DFT results

Within hybrid DFT (HSE06), the antimony-carbon pair (Sb_Si–Cᵢ) in silicon (charge 0, spin 1/2, about Cs symmetry, nucleus: C with 3 Si at 1.77 to 1.80 Å, part of the defect, 1.77 Å from the atom with the most spin) is found to have a net spin on the atom (in its Voronoi cell) of 0.012 electrons and a net p spin on the atom (in its PAW sphere) of 0.004 electrons.